[transition-state theory on optB88-vdW//r2SCAN+rVV10 (no better than guessing on published processes)] bare Cu(111) vs. a-Ta2O5 (4.7 OH/nm²), initial uptake of HfCl4 after the inhibitor butylphosphonic acid (100 Pa; a layer with a one-molecule gap in each cell wherever it stays), precursor at 10 Pa (remark: r2SCAN+rVV10 missed its lab check on sticking probabilities; first steps on ideal surfaces, not a film's selectivity; one patch of a glass that a learned potential made; the slab has a lower form; this approach missed its lab check on selectivity; uptake on Cu(111) is rough; uptake on Ta2O5 is rough): lg of the substrate-to-substrate uptake rate ratio, Cu(111) divided by Ta2O5, T = 150 °C = -10.4, lg of the substrate-to-substrate uptake rate ratio, Cu(111) divided by Ta2O5, T = 250 °C = -9.2, lg of the substrate-to-substrate uptake rate ratio, Cu(111) divided by Ta2O5, T = 350 °C = -8.4